Simulation summary

[HSEsol+SOC] monoclinic ScBiO3 in No. 14: calculated Eg = 3.67 eV
[HISS] Pt8PdAl2 in C2/m: calculated Eg = 0.00 eV
[HSE06] monoclinic LaCoAl in No. 14, (100) slab, slab thickness = 9.4 Å: calculated Eg = 0.00 eV
[HSE06] orthorhombic VPtB in No. 63, (001) slab, slab thickness = 5.8 Å: calculated Eg = 0.00 eV
[SOGGA] Sr2BiF2 in I4/mmm, (101) surface, 11.6 Å film: calculated Eg = 0.00 eV
[HSE06] Si2CGe in C2, (100) surface, 6.9 Å film: calculated Eg = 0.92 eV
[HSE06] monoclinic Ca2GaGeAs in No. 11, (010) slab, slab thickness = 8.3 Å: calculated Eg = 0.34 eV
[HSE06] trigonal Ni3Cu2Al in No. 164: calculated Eg = 0.00 eV
[HSE06] orthorhombic PbCu2O3 in No. 65: calculated Eg = 0.00 eV
[LDA] RhAsP in P21/c: calculated Eg = 0.53 eV
[HSE06] trigonal KRuTeO6 in No. 149, (11-20) slab, slab thickness = 5.2 Å (remark: not the ground state): calculated Eg = 2.90 eV
[SCAN+rVV10] orthorhombic CrAsTe in No. 29, (100) slab, slab thickness = 12.6 Å: calculated Eg = 0.29 eV